Task: estimate the r²SCAN result for NbVC₂ (P6̄m2, hexagonal).
Answer: density of electronic states g(E) within roughly 0.4 eV on either side of the Fermi level 0.518 states/eV per atom, spin polarization near EF 11.67 % and maximum site-projected spin moment 0.635 Bohr magnetons

Task: estimate the r²SCAN result for a P_N center in a sheet of ZrNBr (sublattice concentration 1/8) (remark: doubtful).
Answer: electron affinity 4.65 eV

Q: What does PW91 give for a neutral Pd-on-Ge antisite in PdNiGe (P4/nmm) (24-atom cell) (remark: doubtful)?
A: The density of electronic states g(E) within roughly 0.4 eV on either side of the Fermi level is 0.451 states/eV per atom.

Task: estimate the LDA result for ordered W₀.₅Mo₀.₅N (Pmm2, orthorhombic).
Answer: theoretical band gap 0.00 eV

Q: What does r2SCAN+D3(BJ)-ATM give for LiNa₅C₆ (Imm2, orthorhombic)?
A: The atomic volume is 16.4 Å3/atom.

Q: What does GGA-PBE give for a neutral Ga-on-In antisite in InGaNAs (R3m) (28-atom cell, from the pure elements)?
A: The defect formation energy is 0.02 eV.

Task: estimate the GGA-PBEsol result for the (100) surface of tetragonal ZrO₂ (5.4-Å-thick slab).
Answer: ionisation energy 4.75 eV

Q: What does r2SCAN+D3(BJ) give for a freestanding sheet of ordered InTe₀.₅Se₀.₅ (R3m, rhombohedral) (1 ML) (remark: doubtful)?
A: The electron affinity is 4.02 eV.

Task: estimate the GGA-PBE result for the (112̄0) surface of ordered Mg₀.₅Zn₀.₅O (P3m1, trigonal) (9.8-Å-thick slab) (remark: doubtful: it includes the strain energy of another functional's geometry).
Answer: E_surf 1.15 J m⁻²

Q: What does GGA-PBE give for the (112̄0) surface of AlWN₂ (P3m1, trigonal) (6.0-Å-thick slab)?
A: The mean NN distance is 1.883 Å, the height difference between the highest and lowest nuclei in the film is 4.655 Å and the shortest interatomic distance d_min is 1.818 Å.

Q: What does PBEsol+D3(BJ) give for a freestanding sheet of Hg₃AsSe₃SI (P6₃mc, hexagonal) (1 ML)?
A: The theoretical band gap is 2.15 eV.

Task: estimate the GGA-PBEsol result for the (100) surface of Al₄Ni₃Pt (Cmmm, orthorhombic) (11.6-Å-thick slab).
Answer: vacuum work function 4.35 eV

Task: estimate the r²SCAN result for the (112̄0) surface of GaIn₂PAs₂ (P3m1, trigonal) (4.2-Å-thick slab) (remark: doubtful: it includes the strain energy of another functional's geometry).
Answer: E_surf 0.51 J m⁻²

Task: estimate the WC result for the (112̄0) surface of ordered InP₀.₂As₀.₈ (R3m, rhombohedral) (4.3-Å-thick slab).
Answer: ionisation energy 5.17 eV

Task: estimate the PET-OMAD-S (machine-learned potential) result for the (101) surface of γ-TiCu (P4/nmm) (16.6 Å film).
Answer: E_surf 2.32 J m⁻²

Q: What does GGA-PBEsol give for the (100) surface of ordered W₀.₅Mo₀.₅InAs (C2/m, monoclinic) (9.3-Å-thick slab)?
A: The vacuum work function is 4.13 eV.

Q: What does LDA give for AlZrHf (Ima2, orthorhombic)?
A: The unit-cell parameter a is 5.175 Å, the length of lattice vector b is 6.702 Å and the cell length c is 6.708 Å.

Q: What does GGA-PBEsol give for AlNiCo (P3m1, trigonal)?
A: The magnetic moment is 0.40 μB per atom.

Task: estimate the GGA-PBE result for the (110) surface of TiWRh2 (P4/mmm) (5.9 Å film).
Answer: vacuum work function 4.33 eV

Q: What does PW91 give for a freestanding sheet of ordered Sn₀.₅Si₀.₅Se₂ (remark: doubtful)?
A: The vacuum work function is 5.66 eV.

Task: estimate the HSE result for Ba₆BiAgN₂ (P6̄m2, hexagonal).
Answer: theoretical band gap 0.00 eV

Task: estimate the LDA result for Pb2SnO3 (P21/m).
Answer: atomic volume 18.6 Å3/atom

Task: estimate the GGA-PBE result for ordered WGe₀.₅Si₁.₅ (Amm2, orthorhombic).
Answer: unit-cell parameter a 4.607 Å, length of lattice vector b 4.611 Å, cell length c 7.971 Å, calculated density 10.29 g/cm3, mean NN distance 2.627 Å and shortest interatomic distance d_min 2.605 Å

Task: estimate the GGA-PBEsol result for a V_O⁰ center (4-fold site) in ordered Ba₀.₅Sr₀.₅NbO₃ (P4/mmm, tetragonal) (supercell of 30 atoms).
Answer: density of electronic states g(E) within roughly 0.4 eV on either side of the Fermi level 0.319 states/eV per atom

Task: estimate the PET-OMat-S (machine-learned potential) result for Al₃In₃P₂Sb₄ (Cm, monoclinic).
Answer: compression modulus 47 GPa

Q: What does GGA-PBE give for a Ni_Ag center in face-centered cubic Ag (sublattice concentration 1/27)?
A: The unit-cell parameter a is 4.125 Å, the average nearest-neighbor distance at the 12-coordinate dopant site is 2.871 Å and the relative change in mean atomic volume is -1.578 %.

Q: What does GGA-PBE give for the (112̄0) surface of WC-type NbN (5.9-Å-thick slab) (remark: doubtful: it includes the strain energy of another functional's geometry)?
A: The E_surf is 2.92 J m⁻².

Task: estimate the rev-vdW-DF2 result for a V_Ge⁰ center (next to 2 Ge and 2 Si) in ordered Ge₀.₇₅Si₀.₂₅ (P1̄, triclinic) (in the silicon-rich limit, using a cell of 32 atoms) (remark: doubtful: it includes the strain energy of another functional's geometry).
Answer: defect formation energy 2.55 eV

Task: estimate the SevenNet-l3i5 (machine-learned potential) result for cubic Y₂O₃ (Ia3̄, cubic).
Answer: ΔEf -3.56 eV atom⁻¹
As measured, it has a formation enthalpy of -3.9494 eV/atom (298 K).

Task: estimate the GGA-PBE result for Ga₂Co₅FeTi₄ (Amm2, orthorhombic).
Answer: density of electronic states g(E) within roughly 0.4 eV on either side of the Fermi level 1.243 states/eV per atom, spin polarization near EF -10.58 %, maximum site-projected spin moment 1.772 Bohr magnetons and formation energy referenced to the P63/mmc phases of Ti₂Fe₃Ga and Ti₂Co₃Ga 8.687 meV/atom

Task: estimate the GGA-PBEsol result for the (010) surface of In2O3 (Pbcn) (5.6 Å film).
Answer: theoretical band gap 0.55 eV
Measurements on bulk In2O3 (cubic, Ia-3) find a band gap of 2.6 eV (indirect, forbidden).

Task: estimate the r2SCAN+rVV10 result for the (001) surface of Bi₄Ni₃ (C2/m, monoclinic) (5.4-Å-thick slab) (remark: doubtful: it includes the strain energy of another functional's geometry).
Answer: E_surf 0.37 J m⁻²